Computed values

With DD-PBE0 on HSE06 geometries, we obtain for N on Al's site in wurtzite AlN in P63mc (charge +3, spin 1/2, about Cs symmetry, nucleus: N with 4 Al at 1.86 to 1.91 Å, 2.9 Å from the atom with the most spin, mean of 2 alike) a ¹⁴N isotropic hyperfine coupling constant of 3.52 MHz, a ¹⁴N anisotropic hyperfine constant b (A∥ = a + 2b) of 2.29 MHz, a CQ(¹⁴N) of -0.07 MHz and a Voronoi atomic spin population ρ of 0.039 electrons.

Calculations on gold incorporated on the silicon sublattice in beta-Si3N4 (charge 0, spin 1/2, about C1 symmetry, nucleus: N with 3 Si at 1.73 to 1.74 Å, 2.67 Å from the atom with the most spin) with PBEsol on HSE06 geometries (remark: the ground state is unsure) yield a ¹⁴N isotropic hyperfine coupling constant of 2.38 MHz, a ¹⁴N anisotropic hyperfine constant b (A∥ = a + 2b) of 1.55 MHz, a CQ(¹⁴N) of -2.00 MHz and a Voronoi atomic spin population ρ of 0.029 electrons.

Calculations on a complex of a hydrogen interstitial defect and a fluorine interstitial defect in hexagonal GaN (charge +1, spin 1/2, about C1 symmetry, nucleus: N with 1 H at 1.02 Å and 2 Ga at 1.89 to 1.90 Å, with the most spin) with PBEsol on HSE06 geometries (remark: a lower, rearranged state exists) yield a ¹⁴N isotropic hyperfine coupling constant of 24.6 MHz, a ¹⁴N anisotropic hyperfine constant b (A∥ = a + 2b) of 35.6 MHz, a CQ(¹⁴N) of 2.27 MHz and a Voronoi atomic spin population ρ of 0.636 electrons.

Calculations on an oxygen-site vacancy in sinoite (Si2N2O) (charge -1, spin 1/2, about C1 symmetry, nucleus: N with 3 Si at 1.71 to 1.83 Å, 3.52 Å from the atom with the most spin) with PBEsol on HSE06 geometries yield a ¹⁴N isotropic hyperfine coupling constant of 31.1 MHz, a ¹⁴N anisotropic hyperfine constant b (A∥ = a + 2b) of 1.25 MHz, a CQ(¹⁴N) of -2.11 MHz and a Voronoi atomic spin population ρ of 0.043 electrons.